Calculated properties

* ordered Mg0.875Zn0.125S (#156): PBE+D3 (remark: doubtful: it includes the strain energy of another functional's geometry) E_mix (ref. ZnS and MgS, both P63mc) 10.03 meV/atom
* In2S3 (#167): DFT (PBE) E_f -0.53 eV atom⁻¹; vs lab value: In2S3 (I41/amd): formation enthalpy -356 kJ/mol, or -0.738 eV/atom
* YSc4N5 (#12), (100) facet, 14.1 Å film: DFT (PBE) average nearest-neighbor distance ⟨dNN⟩ 2.160 Å, distance between the top and bottom atomic planes of the slab 12.63 Å, shortest interatomic distance d_min 2.021 Å
* MnB2 (#191): DFT (PBE) (remark: not the ground state) cell length a 2.987 Å, c lattice constant 2.942 Å, theoretical density 5.593 g/cm^3, average nearest-neighbor distance ⟨dNN⟩ 1.905 Å, shortest interatomic distance d_min 1.724 Å; vs lab value: a = 3.009, c = 3.039 Å, density 5.3 g/cm³ (hexagonal, 298 K)
* HfSnSe4 (#10), sheet, 2 layers: rev-vdW-DF2 density of electronic states g(E) within roughly 0.2 eV on either side of the Fermi level 0.257 states/eV per atom
* ordered PbS0.8Se0.2 (#12): HSE06@PBE calculated largest eigenvalue gap in the neighborhood of the Fermi level 0.576 eV, calculated energy of the lowest unoccupied state relative to the highest occupied state 0.576 eV
* InAlO3 (#155): MACE-MPA-0 (machine-learned potential) isotropic shear modulus μ (Hill approximation) 86.36 GPa, E_VRH 224.4 GPa, elastic stiffness c11 331.6 GPa, elastic stiffness c12 156.4 GPa, elastic stiffness c13 109.3 GPa, elastic stiffness c33 277.4 GPa
* MgZn5O6 (#157): HSE06@PBE calculated energy band gap 2.99 eV